Computed values

## Si(110) surface with H termination, reaction SiHCl3(g) + H* → SiHCl2* + HCl(g) (exchange with a surface group; the two bonds swap partners) at a surface Si atom, periodic surface cell, 1.25 nm²
r²SCAN+rVV10 results
remark: not checked against measurements
adsorption energy prior to reaction, negative for binding: -0.27 eV
energy of reaction between isolated reactants and isolated products: 0.82 eV
energy of reaction from isolated reactants to adsorbed products, before any product desorbs: 0.59 eV
desorption energy of the gaseous product: 0.23 eV

## α-cristobalite SiO2(101) with a single-silanol surface concentration of 4.9 × 10¹⁴ cm⁻², reaction O-H* + SiH3(NiPr2) → O-SiH2(NiPr2)* + H2 (first ligand exchange), slab area 1.63 nm² per cell
HSE06-D3(BJ)//r²SCAN+rVV10 with a ωB97M-V cluster correction results
remark: not checked against measurements
adsorption energy prior to reaction (negative values indicate binding): -0.88 eV
E(separated products) − E(separated reactants): -1.53 eV
E(adsorbed products before desorption) − E(separated reactants): -1.61 eV
desorption energy of the gas-phase product: 0.08 eV

## Si0.5Ge0.5(100)-(2×1), with one Cl on each dimer atom, etch step (*Ge)(*GeCl)(*Si)SiCl + Cl(g) → (*Ge)(*Si)SiCl2 + *GeCl• (Cl• breaking the Si-Ge dimer bond, from the Si side), 1.22 nm² cell
HSE06-D3(BJ)//r²SCAN+rVV10 results
remark: not checked against measurements; one random arrangement of the alloy; without the halogen atom's spin-orbit coupling
pre-reaction adsorption energy, negative for a bound state: -0.20 eV
product energy with respect to the separated reactants: -1.87 eV